With rev-vdW-DF2//r²SCAN+rVV10, we obtain for the reaction O-H* + Hf(MeCp)2Me2 → O-Hf(MeCp)Me2* + MeCpH (Hf(MeCp)2Me2 = dimethylbis(methylcyclopentadienyl)hafnium) on O-terminated TiN(111) with 1 ML O on the sites of the next N layer and H on 1/3 of the O atoms (1.62 nm² supercell) (remark: r2SCAN+rVV10 missed its lab check on barriers; a higher saddle may lie on the way; an unconfirmed saddle) an energy barrier with respect to the adsorbed state of 1.56 eV and an apparent activation energy relative to the separated reactants of 0.63 eV.

With rev-vdW-DF2//r²SCAN+rVV10, we obtain for the reaction Mo(C6H6)(C6H6·H)* + H2 → MoH(C6H6)* + C6H6·H2 on methylated amorphous SiO2 (a model of SiOCH), with 2.8 Si-CH3 and 1.4 OH per nm², carrying the product of O-H* + Mo(C6H6)2 → O-Mo(C6H6)(C6H6·H)* (1.45 nm² cell) (remark: not checked against measurements; a lower path may exist; one patch of a glass that a learned potential made; the slab may have a lower form) an energy barrier with respect to the adsorbed state of 0.88 eV and an apparent activation energy relative to the separated reactants of 0.82 eV.

With ωB97M-V//r²SCAN+rVV10, we obtain for the reaction LaCp3 → La(C5H5)2* + C5H5* (LaCp3 = tris(cyclopentadienyl)lanthanum) on OH-terminated amorphous HfO<sub>2</sub> (6.7 OH nm⁻²) (1.19 nm² supercell) (remark: r2SCAN+rVV10 missed its lab check on barriers; one patch of a glass that a learned potential made) an energy barrier with respect to the adsorbed state of 0.79 eV and an apparent activation energy relative to the separated reactants of -0.96 eV.